First-principles data

DFT-PBEsol gives the (001) face of Hf2Au in I4/mmm (17.3 Å film) an E_surf of 2.90 J m-2. MACE-MPA-0+D3(BJ) (machine-learned potential) predicts that the (100) face of InGaSTe in Pmn21 (6.1 Å film) has an E_surf of 0.64 J m-2. PBEsol+D3 gives the (0001) face of t-tellurium (8.0 Å film) (remark: doubtful: it includes the strain energy of another functional's geometry) an E_surf of 0.96 J m-2. PET-OMAD-S (machine-learned potential) gives the (100) face of rubidium trisulfide (Rb2S3) in Cmc21 (11.3 Å film) an E_surf of 0.22 J m-2. DFT (LDA) gives the (110) surface of RuNiAl2 in P4/mmm (10.5 Å film) (remark: doubtful: it includes the strain energy of another functional's geometry) an E_surf of 2.32 J m-2. DFT (r2SCAN) gives the (11-20) surface of BAlSb2 in R3m (6.1 Å film) an E_surf of 0.48 J m-2. DFT (LDA) predicts that the (110) face of LaLuN2 in P4/mmm (7.5 Å film) has an E_surf of 0.72 J m-2. PET-OMat-S (machine-learned potential) predicts that the (110) face of CSi2 in Imma (3.8 Å film) has an E_surf of 1.04 J m-2.